Formula	Symmetry	Case	Theory	Remark	Result
cubic BAs	F-43m	interstitial Mo	DD-RSH-CAM	a lower state may be missing; this method missed its lab check	maximum stable charge state 1 e; q_min (lowest stable charge state) 0.00 e
Si0.5Ge0.5(001) 2×1 surface with spectator H adatoms away from the reaction site	-	reaction Cl* + H* → HCl(g) (recombinative desorption) at the two atoms of one dimer (Si-Cl and Si-H), periodic surface cell, 2.46 nm²	r2SCAN+rVV10	one random arrangement of the alloy	difference in zero-point energy between the separated products and the reactant state (products minus reactant) -0.08 eV